Computed values

## K2LiSb3O9 in No. 201
DFT-r2SCAN results
net moment: 0.00 μB per atom

## LaAl2 in No. 65
DFT-r2SCAN results
net moment: 0.00 μB per atom

## Nb8Co4C9 in No. 12
DFT-PBEsol results
net moment: 0.00 μB per atom

## CuTiS2 in Fdd2
r2SCAN+rVV10 results
net moment: 0.00 μB per atom

## ScSi in Fm-3m
DFT-r2SCAN results
net moment: 0.00 μB per atom

## Ba3NiTe4 in Pmmm
DFT-r2SCAN results
remark: the magnetic order is undecided
net moment: 0.07 μB per atom

## LiFeAsO4 in No. 20
r2SCAN+U results
net moment: 0.00 μB per atom

## LiNiOF in No. 59
r2SCAN+U results
net moment: 0.00 μB per atom

## Ti2CuSn in I4/mmm
DFT-r2SCAN results
net moment: 0.00 μB per atom

## BaSi2As2 in No. 105
DFT-r2SCAN results
net moment: 0.00 μB per atom

## Mn2ZnAl in No. 139
DFT-r2SCAN results
remark: the magnetic order is undecided
net moment: 1.54 μB per atom

## AgCu2PO4 in No. 129
r2SCAN+rVV10 results
net moment: 0.00 μB per atom

## CrPS4 in No. 12
r2SCAN+rVV10 results
net moment: 0.00 μB per atom

## FePdSb4 in No. 10
r2SCAN+rVV10 results
net moment: 0.00 μB per atom

## Bi2ZrSnS6 in No. 166
r2SCAN+rVV10 results
net moment: 0.00 μB per atom

## Re3HSe4 in No. 63
r2SCAN+rVV10 results
net moment: 0.00 μB per atom